Calculations on a neutral C vacancy in YAlCO [P63mc] (32-atom cell, from the pure elements) with r²SCAN yield a ΔEf of 2.9 eV.
With r²SCAN, we obtain for the neutral v_Zr defect in ordered ZrCuGe0.5Si0.5As [P-4m2, no. 115] (32-atom cell, chemical potentials of the pure elements) a ΔEf of 4.3 eV.
With r²SCAN, we obtain for the neutral Gd_i defect in Gd3InO6 [Cmc21, no. 36] (40-atom cell, chemical potentials of the pure elements) (remark: doubtful: it includes the strain energy of another functional's geometry) a ΔEf of 3.0 eV.
With r²SCAN, we obtain for the neutral v_Si defect in LaRh2ZnSi [P4/nmm, no. 129] (30-atom cell, chemical potentials of the pure elements) a ΔEf of 3.6 eV.